Crystal & Symmetry & System & Method & Remark & Conduction-band effective mass [m0] \\
\hline
CuK4RbSb2 & R-3m, No. 166 & - & PBEsol & - & 0.19 \\
RbS2Te & P1, No. 1 & - & MGGAC & - & 0.90 \\
Ga3La2N6Y & C2, No. 5 & - & PBEsol & - & 0.73 \\
O8PdPt2Zn2 & C2, No. 5 & - & r²SCAN & - & 1.26 \\
BSe & Fmm2 & sheet, 3 layers & rVV10 & doubtful & 0.33 \\
IO2PbSb & Cmcm, No. 63 & - & LDA & - & 0.42 \\
Cs4O6SSe & P3m1, No. 156 & - & r²SCAN & - & 1.49 \\
Cd2S2TeZn & Imm2, No. 44 & - & SG4 & - & 0.09 \\
CdI3Li & C2/m, No. 12 & - & r2SCAN+D3(BJ) & - & 0.37 \\
Bi3Sb5O14 & P1 & - & PBEsol+D3 & - & 1.16 \\
BiBr6CsSr & P312, No. 149 & - & PBEsol & - & 1.02 \\
AgI5Na4 & R-3m, No. 166 & - & HSE12 & - & 0.28 \\
Hf2O6Ti & P42/mnm, No. 136 & - & LDA & doubtful & 2.28 \\
CoLaO6Po & P312, No. 149 & - & optPBE-vdW & - & 1.35 \\
K2O8SSe & P1, No. 1 & - & r²SCAN & - & 2.93 \\
BiIO2Ra & Cmcm, No. 63 & - & HLE16 & doubtful & 0.77 \\